Calculated properties

amorphous SiO2 with 4.1 OH per nm², SiH3Cl adsorbed, 1.45 nm² cell
functional: transition-state theory on optB88-vdW//r2SCAN+rVV10
remark: not checked against measurements; one patch of a glass that a learned potential made; the slab has a lower form
Arrhenius E$_{des}$ for intact molecular desorption at 250 °C: 0.56 eV
log10(k$_{des}$/s⁻¹) for molecular desorption at 150 °C: 8.5
log10(k$_{des}$/s⁻¹) for molecular desorption at 250 °C: 9.8
log10(k$_{des}$/s⁻¹) for molecular desorption at 350 °C: 10.6
log10(k$_{des}$/s⁻¹) for molecular desorption at 450 °C: 11.2

bare W(110), Mo(C6H6)2 adsorbed on a full inhibitor layer of bis(dimethylamino)dimethylsilane (bound by SiMe2(NMe2)2 → SiC4H12N* + C2H6N*; 1.3 per nm²), less one molecule per cell,, 1.48 nm² cell
functional: transition-state theory on r2SCAN+rVV10
remark: not checked against measurements; a structure isn't fully relaxed; with estimated vibrations
Arrhenius E$_{des}$ for intact molecular desorption at 250 °C: 4.41 eV
log10(ν$_{des}$ / s⁻¹) for desorption of the intact molecule at 250 °C: 17.6
log10(k$_{des}$/s⁻¹) for molecular desorption at 150 °C: -35.0
log10(k$_{des}$/s⁻¹) for molecular desorption at 250 °C: -24.9
log10(k$_{des}$/s⁻¹) for molecular desorption at 350 °C: -18.1